Computed values

(100) AgCuF3 surface in Pnma, 8.3 Å film
functional: DFT-PBEsol
work function: 6.35 eV

Sc3Te4 in Cmmm, neutral scandium monovacancy (site 2 of 2), 28-atom cell, Sc-rich
functional: DFT-PBEsol
formation energy: 2.00 eV

Ti4CrAlC2 in P-6m2, magnesium-for-titanium substitution (site 1 of 2), 25% Mg
functional: PBEsol+DMFT
largest lasting moment of a d shell in the paramagnet: 4.248 μB
largest instantaneous moment of a d shell: 4.358 μB

Zr2Fe2In in P4/mbm, titanium-for-zirconium substitution, 1 in 12
functional: r2SCAN+rVV10
remark: doubtful
substitution energy: 0.32 eV

Ru2FeAl in R-3m, Mn substituting for Ru, 1 in 16
functional: MS-B86bl
density of states within about 0.4 eV of the Fermi level: 0.619 states/eV per atom
spin polarisation near the Fermi level: -6.01 %
net spin moment of the cell: 1.459 μB
largest spin moment on one atom: 2.958 μB

Mg3Au2Zn in P4/mmm
functional: DFT-HSE06
calculated band gap: 0.00 eV

(010) Sc4CN surface in C2/m, 4.9 Å film
functional: r2SCAN+D3(BJ)
density of states within about 0.2 eV of the Fermi level: 1.006 states/eV per atom

(11-20) Ba6IrPt surface in R-3, 7.6 Å film
functional: optB88-vdW
density of states within about 0.2 eV of the Fermi level: 0.945 states/eV per atom

Mo2Co3Rh3 in Pm
functional: DFT-r2SCAN
remark: doubtful: it includes the strain energy of another functional's geometry
energy of mixing from MoCo3 and MoRh3 in the P63/mmc structure: -0.360 meV/atom

Lu3ScNi2Ga2 in I4mm
functional: BEEF-vdW
remark: doubtful: it includes the strain energy of another functional's geometry
formation energy: -0.51 eV per atom

Cu3AsS4 in I-42m, Br substituting for S, 1 in 16
functional: DFT-r2SCAN
lattice constant a: 5.260 Å
lattice constant c: 10.71 Å
mean distance from the doped site to its 4 nearest neighbours: 2.624 Å
change in volume per atom: 2.144 %

Ba3SiO5 in I4/mcm, magnesium-for-silicon substitution, 1 in 4
functional: DFT-PBEsol
net spin moment of the cell: 2 μB
largest spin moment on one atom: 0.290 μB